Calculated properties

tetragonal YMgNO in P4/mmm; DFT (PBEsol); mean electron mass: 0.24 m_e
Ga5P2As2Sb in Imm2; B3LYP; calculated smallest direct gap: 1.534 eV
rhombohedral AlGaO$_3$ in R32; optB88-vdW (remark: doubtful: it includes the strain energy of another functional's geometry); energy of formation: -2.72 eV/atom
Ga2PbBr6 in R3, -1.5% biaxial strain in the (0001) plane; HSE06+D3; lowest optical phonon at the zone centre (negative if imaginary): 25.65 cm⁻¹